First-principles data

adsorbate-free CoSi2(111) cut to expose an intact Si-Co-Si sandwich layer, Cl atom (bonded to W, and to Si of the surface; one of 2 alike) of intact adsorbed WOCl4, adsorbed at an areal density of 0.91/nm² by r2SCAN+rVV10 (remark: partly dissociated, with a bond stretched by over 18%; at best metastable, as a reacted form is lower) => d_Cl-W 2.49 Å, Cl–Si bond length to the surface 2.38 Å, height h above the top non-H atom of the adsorbate-free slab 2.1 Å